{"formula": "Sn2S3Se", "sg": "Ima2", "case": "Fe substituting for Sn (next to 5 S and 1 Se), 1 in 8", "xc": "WC", "total spin magnetic moment of the cell [Bohr magnetons]": 2, "maximum local spin moment [Bohr magnetons]": 1.817}
{"formula": "ordered Si0.25Ge0.75C", "sg": "P-43m", "case": "Bi-for-Si substitution, 1 in 4", "xc": "GGA-PBEsol", "remark": "doubtful: the moment doesn't fit the electron count, so bands are partly filled on this k-mesh", "total spin magnetic moment of the cell [Bohr magnetons]": 0.777, "maximum local spin moment [Bohr magnetons]": 0.074}
{"formula": "cubic BaCl2", "sg": "Fm-3m", "case": "Y substituting for Ba, 1 in 8", "xc": "r²SCAN", "total spin magnetic moment of the cell [Bohr magnetons]": 0.997, "maximum local spin moment [Bohr magnetons]": 0.661}
{"formula": "yttrium gallium aluminum nitride YGaAl2N4", "sg": "P-42m", "case": "neutral vacancy on the Y sublattice, 32-atom cell", "xc": "GGA-PBE", "total spin magnetic moment of the cell [Bohr magnetons]": 3.001, "maximum local spin moment [Bohr magnetons]": 0.440}
{"formula": "ferroelectric lithium tantalate", "case": "Ti-for-Ta substitution, 1 in 8", "xc": "GGA-PBEsol", "remark": "doubtful", "total spin magnetic moment of the cell [Bohr magnetons]": 0.999, "maximum local spin moment [Bohr magnetons]": 0.109}
{"formula": "gallium aluminum arsenide Ga2AlAs3", "sg": "P3m1", "case": "neutral vacancy on the As sublattice (next to 1 Al and 3 Ga), 24-atom cell", "xc": "PBEsol+D3(BJ)", "remark": "doubtful", "total spin magnetic moment of the cell [Bohr magnetons]": 0.142, "maximum local spin moment [Bohr magnetons]": 0.016}
{"formula": "Al5GaN6", "sg": "P31m", "case": "Cd substituting for Al (site 2 of 2), 20% Cd", "xc": "r²SCAN+rVV10", "remark": "doubtful", "total spin magnetic moment of the cell [Bohr magnetons]": 1}
{"formula": "magnesium zinc oxide MgZn2O3", "sg": "R3", "case": "neutral vacancy on the Zn sublattice (site 2 of 2), 24-atom cell", "xc": "r²SCAN", "total spin magnetic moment of the cell [Bohr magnetons]": 1.986, "maximum local spin moment [Bohr magnetons]": 0.344}